First-principles data

Compound  Space group  Functional  Bulk modulus [GPa]
triclinic C16H18O6  P-1  r²SCAN+rVV10  14
hexagonal PrCuCd  P-62m  DFT-r2SCAN  68
cubic MnNiRuGa  F-43m  DFT-r2SCAN  194
orthorhombic V4Mo3Ru  Pmmm  DFT-r2SCAN  247
orthorhombic Mg5TiZn6  Cmmm  DFT-r2SCAN  66
tetragonal In2SbP  I-42d  r²SCAN+rVV10  57
tetragonal MgZr2Au  P4mm  DFT-r2SCAN  84
tetragonal TaNbMoRh  P4mm  DFT-r2SCAN  237
trigonal HfNiPdAl  P-3m1  DFT-r2SCAN  166
orthorhombic NbVB3  Cmcm  DFT-r2SCAN  292
tetragonal Cd2SnGeAs4  I-4  r²SCAN+rVV10  61
cubic Zn(NO3)2  Pa-3  DFT-r2SCAN  50
V2Mo2Cr  Cmcm  DFT-r2SCAN  187
SrSb2F12  C2  r²SCAN+rVV10  17
tetragonal LaIr2P2  P4/nmm  DFT-r2SCAN  185
tetragonal Y2Pd3CuGe4  P-4m2  DFT-r2SCAN  121